Simulation summary

Calculations on the first transition state (TS1) along the pathway by which HF breaks the Ge–O bond of Ge(OGeH3)2(OH)-OGeH3 (a cluster representing GeO2) in water (3 further explicit waters, etchant at 1 mol/L, associative path; at this point: Ge-F forms) with ωB97M-V/SMD//B3LYP-D4 yield a Ge-O Wiberg bond order (bond to the leaving group) of 0.75, an intrinsic atomic orbital charge on the central Ge of 1.72 e, an intrinsic atomic orbital charge on the leaving O of -0.91 e and a Ge-F Wiberg bond order (forming bond) of 0.14. With ωB97M-V/SMD//B3LYP-D4, we obtain for the intermediate in the aqueous cleavage of the Ge-O bond of Ge(OH)3-OSiH3 (a cluster model of SiGe's oxide) by F⁻ (2 further explicit waters, etchant at 1 mol/L, associative path; at this point: adduct) a Ge-O Wiberg bond order (bond to the leaving group) of 0.56, an intrinsic atomic orbital charge on the central Ge of 1.75 e, an intrinsic atomic orbital charge on the leaving O of -0.99 e and a Ge-F Wiberg bond order (new bond) of 0.46. With ωB97M-V/SMD//B3LYP-D4, we obtain for the intermediate in the aqueous cleavage of the Ge-O bond of Ge(GeH3)2(OH)-OGeH3 (a cluster model of germanium's native oxide) by acid hydrolysis with H3O⁺ (3 further explicit waters, etchant at 1 mol/L, associative path; at this point: adduct) a Ge-O Wiberg bond order (bond to the leaving group) of 0.49, an intrinsic atomic orbital charge on the central Ge of 0.86 e and an intrinsic atomic orbital charge on the leaving O of -0.77 e. With ωB97M-V/SMD//B3LYP-D4, we obtain for INT2 for Ge–O bond cleavage in Ge(OH)3-OGe(OH)3 (GeO2 cluster model) by aqueous HF2⁻ (1 further explicit water, etchant at 1 mol/L, associative path; at this point: adduct) a Ge-O Wiberg bond order (bond to the leaving group) of 0.38, an intrinsic atomic orbital charge on the central Ge of 1.78 e, an intrinsic atomic orbital charge on the leaving O of -0.83 e and a Ge-F Wiberg bond order (new bond) of 0.52. With ωB97M-V/SMD//B3LYP-D4, we obtain for the second intermediate in the aqueous cleavage of the Ge-O bond of Ge(GeH3)2(OH)-OGeH3 (a cluster model of germanium's native oxide) by H2O2 (keeping its O-O bond) (3 further explicit waters, etchant at 1 mol/L, associative path; at this point: adduct) a Ge-O Wiberg bond order (bond to the leaving group) of 0.52, an intrinsic atomic orbital charge on the central Ge of 0.89 e and an intrinsic atomic orbital charge on the leaving O of -0.95 e. Calculations on transition state 2 of the aqueous-phase Ge(OH)-OGeOH + H3PO4 reaction (Ge–O scission, cluster model of GeO) (3 further explicit waters, etchant at 1 mol/L, associative path; at this point: H transfer) with ωB97M-V/SMD//B3LYP-D4 yield a Ge-O Wiberg bond order (bond to the leaving group) of 0.62, an intrinsic atomic orbital charge on the central Ge of 0.88 e and an intrinsic atomic orbital charge on the leaving O of -0.84 e. With ωB97M-V/SMD//B3LYP-D4, we obtain for the first transition state in the aqueous cleavage of the Ge-O bond of Ge(OH)3-OSiH3 (a cluster model of SiGe's oxide) by OH⁻ (no further explicit waters, etchant at 1 mol/L, associative path; at this point: Ge-O forms and H transfer) a Ge-O Wiberg bond order (bond to the leaving group) of 0.72, an intrinsic atomic orbital charge on the central Ge of 1.75 e, an intrinsic atomic orbital charge on the leaving O of -0.98 e and a Ge-O Wiberg bond order (forming bond) of 0.11.